{"compound": "LiSrAsO4", "space_group": "P31c, no. 159", "method": "r2SCAN, for one domain at 0 K", "absolute value of the piezoelectric charge constant d_33 along the c axis [pC/N]": 0.8}
{"compound": "CuPtO2", "space_group": "Pmmm, no. 47", "system": "temperature: 300, grain: 50", "method": "Boltzmann equation in PET-MAD, on a structure that the potential relaxed and DFT didn't", "directionally averaged lattice contribution to the thermal conductivity at 300 K (MLFF + BTE) [W m-1 K-1]": 40.55, "lattice thermal conductivity (LTC) along the highest-LTC direction, MLFF-based BTE, 300 K [W m-1 K-1]": 67.85, "phonon thermal conductivity κ_ph in the direction where it is lowest, from the Boltzmann equation with an ML potential at 300 K [W m-1 K-1]": 23.31, "lattice thermal conductivity anisotropy ratio κ_max/κ_min at 300 K (BTE, machine-learned potential)": 2.91, "κ_L,avg (300 K, isotopically pure, BTE, MLIP) [W m-1 K-1]": 41.72, "avg. phonon linewidth/frequency (300 K, BTE, ML potential) [%]": 0.92}
{"compound": "As2TeS2", "space_group": "P2_1, no. 4", "method": "r2SCAN+rVV10", "calculated bandgap energy [eV]": 1.50}
{"compound": "CaHgO2", "space_group": "R-3m, no. 166", "method": "r2SCANh", "E_f [eV per atom]": -1.91}
{"compound": "Pd2HfS4", "space_group": "I4_1/a, no. 88", "method": "r2SCAN meta-GGA", "average volume per atom [A^3/atom]": 17.9}
{"compound": "MnNiSn", "space_group": "Cmcm", "system": "(112) surface", "method": "r2SCAN meta-GGA", "surface energy [J/m²]": 1.17}
{"compound": "ordered Sn0.25Ge0.25Si0.5", "space_group": "I-42d, no. 122", "method": "Boltzmann equation in the hybrid HSE06", "off-diagonal share of the phonon thermal conductivity at 300 K calculated with HSE06 [%]": 0.00, "ratio of maximum to minimum directional lattice thermal conductivity at 300 K from the Boltzmann transport equation with HSE06": 1.12, "min. principal κ_L (300 K, BTE, HSE06) [W m-1 K-1]": 52.78, "mean relative phonon linewidth at 300 K (HSE06) [%]": 0.2, "average κ_L at 300 K (HSE06, BTE) [W m-1 K-1]": 56.99}
{"compound": "fcc Co", "experiment": "linear thermal expansion coefficient 12.3 10⁻⁶/K (cubic, 298 K)", "method": "r2SCAN meta-GGA", "r²SCAN fraction of the positive part of CTE(300 K) compensated by modes with γ_i < 0 [%]": 0.00, "mean linear thermal expansion coefficient at 300 K within the full quasi-harmonic approximation (r2SCAN) [ppm/K]": 8.9, "mean linear CTE mismatch with 21 × 10⁻⁶/K at 300 K (r2SCAN) [ppm/K]": 12.5}